Formula; Symmetry; System; Method; Remark; Surface energy σ [J m⁻²]
In1 Sb2 Te4; R-3m; (0001) surface; r²SCAN+rVV10; -; 0.17
Cu2S3; P3m1; (10-13) surface; r²SCAN; -; 0.34
Co1 Li7 O16; C2/m; (110) surface; r²SCAN; -; 0.59
Pd2Cu; Immm; (031) surface; r²SCAN; -; 1.51
As7 I1 Sr2; P2_1/m; (111) surface; r²SCAN; -; 0.20
Ga12 Mg17; I-43m; (411) surface; r²SCAN; -; 0.70
Cl6 K2 Pb1 Sn1; P2_1/c; (11-2) surface; r²SCAN+rVV10; -; 0.21
Li2MgSnSe4; I-4; (100) surface; r²SCAN+rVV10; -; 0.64
Li7AsO2; Fd-3m; (310) surface; r²SCAN; perhaps lowered by a distortion; 0.49
FeAl (iron monoaluminide); P4/mmm; (102) surface; r²SCAN; -; 2.11
Rh1 Se7 Y8; Cmmm; (110) surface; r²SCAN; -; 0.84
As10 Be3 Hg2 Si5; I-4; (110) surface; r²SCAN+rVV10; may be polar; 1.09
K3 S4 W1; Pnma; (111) surface; r²SCAN; -; 0.24
K1 Nb1 O6 Te1; P4_1; (211) surface; r²SCAN; may be polar; 1.08
Rb3Sc8S12; C2/m; (13-3) surface; r²SCAN+rVV10; -; 0.58
Pd1 Pr2 Sn6; Cmmm; (151) surface; r²SCAN; -; 0.84
Cu2 O4 Pb1; I4_1/a; (101) surface; r²SCAN+U+rVV10; -; 1.30
Ba2 O3 Pt1 Sc1; P4/nmm; (001) surface; r²SCAN; -; 0.54
S5 Te1 W3; C2/m; (001) surface; r²SCAN; -; 0.03
Ge2 O1 Se6 Sr2 Zn1; P-42_1m; (110) surface; r²SCAN+rVV10; -; 0.59
Hg1 Pb3; Pm-3m; (221) surface; r²SCAN; perhaps lowered by a distortion; 0.35
defect chalcopyrite zinc gallium telluride; -; (100) surface; r²SCAN+rVV10; -; 0.55
Al1 As2 Nb2 Si1; P-4m2; (001) surface; r²SCAN; -; 0.86
Mo1 O8 Pb2 S1; I-4; (001) surface; r²SCAN+rVV10; -; 0.46